HSE06 hybrid DFT gives a neutral In vacancy (site 1 of 2) in ScIn4GaN6 in P3 (36-atom cell, from the pure elements) a formation energy of 6.5 eV.
DFT (PBEsol) gives a neutral Ni antisite on the Al site (next to 6 Al, 2 Co, 2 Ir and 4 Ni) in IrCoNi4Al6 in I4mm (24-site supercell) a density of states within about 0.4 eV of the Fermi level of 0.601 states/eV per atom.